DFT results

gaseous CrCp(CO)2(NO)⁻, anion of: dicarbonyl(cyclopentadienyl)(nitrosyl)chromium / ωB97M-V//ωB97X-D3(BJ) (remark: spin-contaminated) / ground-state multiplicity 2
gaseous Ta(CH2)(CH3)2Cl2 / ωB97M-V//ωB97X-D3(BJ) / ground-state multiplicity 2